DFT results

Crystal; Case; Theory; Remark; Effective U parameter (correlation energy) [eV]
O interstitial in low-density amorphous InGaZnO4 (5.53 g/cm³); at a site where it rests at charge 0 as a peroxide ion, with O bonded to Zn at 1.98 Å, In at 2.17 Å, and O bonded to Ga at 1.99 Å, Zn at 2.05 Å, In at 2.57 Å; HISS; "a learned potential made the glass; not checked against measurements, and a related check on crystals missed; a single hole may be bound too weakly; one site in one model"; -1.48